DFT results

Formula & Symmetry & Theory & Remark & E − E(Imm2 ordering) [meV per atom] \\
\hline
GaAl2P3 & Cm & GGA-PBEsol & doubtful: it includes the strain energy of another functional's geometry & -0.263 \\